Task: estimate the PET-OMAD-S (machine-learned potential) result for PdCuZn2 (P4/mmm) (remark: doubtful: it relaxed to a cell whose proportions differ from the given one's by over 8%).
Answer: Voigt–Reuss–Hill shear modulus 29.28 GPa, E_VRH 81.98 GPa, elastic stiffness coefficient c11 156.7 GPa, elastic stiffness coefficient c12 126.9 GPa, elastic stiffness coefficient c13 136.6 GPa and elastic stiffness coefficient c33 134.9 GPa

Q: What does PET-OMat-S (machine-learned potential) give for AlGa2B2As5 (R3m, rhombohedral)?
A: The Voigt–Reuss–Hill shear modulus is 47.77 GPa, the E_VRH is 119.0 GPa, the elastic stiffness coefficient c11 is 138.4 GPa, the elastic stiffness coefficient c12 is 42.36 GPa, the elastic stiffness coefficient c13 is 40.93 GPa and the elastic stiffness coefficient c33 is 180.1 GPa.